Simulation summary

Q: What does PBEsol ΔSCF on r²SCAN+rVV10 geometries give for a surface W atom (bonded to 10 W, and to F of the adsorbate; level with the adsorbate-free surface's top heavy atom; one of 4 alike) beside intact adsorbed MoF6 on clean W(110) (adsorption density 0.88 nm⁻²) (remark: its lab check passed, but had no case like this; partly dissociated, with a bond stretched by over 18%; at best metastable, as a reacted form is lower)?
A: The core-level W 4f7/2 binding energy (from the Fermi level, calibrated to one measured line) is 31.45 eV and the core-level W 4f7/2 binding-energy shift (relative to the substrate's own line) is 0.06 eV.